adsorbed CH3CH2I on Mo(110) with preadsorbed F at 10.7 atoms/nm², lateral cell area: 1.12 nm² by rev-vdW-DF2 (remark: the layer has a lower arrangement that the search missed) → smallest bond length between I of the adsorbate and Mo of the surface 2.90 Å, maximum C–H bond distance in the adsorbate 1.10 Å, intramolecular C–C bond length of the adsorbed species 1.50 Å, adsorbate C–I bond length 2.28 Å